LAK on r2SCAN geometries gives the 24 Ga atoms in a-InGaZnO<sub>4</sub> (cooling rate 3 K/ps) (sample 8, generated by quenching, no defect introduced) (remark: such values missed their lab check; a learned potential made the glass) a mean absolute ⁷¹Ga quadrupolar coupling constant C_Q over all sites of 14.6 MHz, a mean absolute ⁷¹Ga C_Q of the 16 GaO4 sites of 15.7 MHz and a mean absolute ⁷¹Ga C_Q of the 7 GaO5 sites of 12.5 MHz.
HSE06 on r2SCAN geometries predicts that the 36 Ga atoms in amorphous In-Ga oxide (In:Ga = 1:1) (defect-free, quenched sample 4) (remark: such values missed their lab check; a learned potential made the glass) has a mean absolute ⁷¹Ga quadrupolar coupling constant C_Q over all sites of 15.9 MHz, a mean absolute ⁷¹Ga C_Q of the 27 GaO4 sites of 15.5 MHz and a mean absolute ⁷¹Ga C_Q of the 8 GaO5 sites of 17.0 MHz.